Computed values

We ran DD-r2SCANH+SOC on CsKAuP (space group Ama2) and found that its calculated Eg (direct) is 1.986 eV.